HSE06 predicts that a neutral Ge-on-Pt antisite in a sheet of Ge2PtS2Te2 (35-atom cell) has an electron affinity of 5.0 eV.

CHGNet 0.3.0 (machine-learned potential) predicts that the (100) surface of U2Ir2In in P4/mbm (7.6 Å film) has an E_surf of 1.0 J/m^2.

r²SCAN+SOC gives a neutral Zr-on-Zn antisite (site 1 of 4) in HfZr3Zn8 in P3m1 (36-atom cell) a density of states N(E) averaged over approximately EF ± 0.4 eV of 0.847 states/eV per atom.

HSE12s predicts that SrSnS2 in P21/m, no. 11 has a calculated lowest direct band-gap energy E_dir of 0.869 eV.

r²SCAN gives the (010) LaPd2Sn2 surface in C2/m, no. 12 (6.8-Å-thick slab) a calculated VBM–CBM gap of 0.0 eV.

HSE06 predicts that a neutral Cu vacancy (site 1 of 3) in Cu3Zn in C2/m (32-atom cell, Zn-rich) (remark: doubtful: it includes the strain energy of another functional's geometry) has an energy of formation of 0.7 eV.

PBEsol predicts that Sc5Sb4Se in Immm, no. 71 has a bulk modulus B0 of 75 GPa.

HSE06 gives the (001) surface of SnS in P4/nmm (17.2 Å film) an electron affinity of 3.3 eV. As measured, SnS (Pnma) has an electron affinity of 3.65 eV (single crystal, 300 K, XPS and IPES).

HSE06 gives a neutral vacant Sc site (Vac_Sc) in Sc2MoAl3 in R-3m, no. 166 (24-atom host supercell) a density of states N(E) averaged over approximately EF ± 0.4 eV of 0.509 states/eV per atom.

HSE06+D3(BJ) predicts that MgZnBi in C2/m, no. 12 (remark: doubtful: it includes the strain energy of another functional's geometry) has a formation energy per atom of 0.0 eV per atom.

r²SCAN+rVV10 predicts that the (110) Ti4Co5Cu surface in P4/mmm, no. 123 (8.4-Å-thick slab) (remark: doubtful: it includes the strain energy of another functional's geometry) has an E_surf of 2.3 J/m^2.

r²SCAN predicts that the (101) Nb5IrRh4 surface in P4/mmm, no. 123 (11.2-Å-thick slab) has an E_surf of 2.6 J/m^2.